DFT results

O₂ as a molecular interstitial in an amorphous oxide with cation composition In:Ga = 1:1 by HISS (remark: a learned potential made the glass; not checked against measurements; only 4 of 8 sites gave a value; it may sooner change its charge at most sites; a lower hop is often missed; one hop doesn't show how mobile it is; the sites that gave a value needn't be typical) => standard deviation over sites beside voids of the lowest single-hop barrier (charge 0, O2 moves to another place) 0.47 eV
interstitial N₂ in a-InGaZnO with In:Ga:Zn = 1:2:1 by r2SCAN meta-GGA (remark: a learned potential made the glass; not checked against measurements; a lower hop is often missed; one hop doesn't show how mobile it is) => standard deviation over sites beside voids of the lowest single-hop barrier (charge 0, N2 moves to another place) 0.85 eV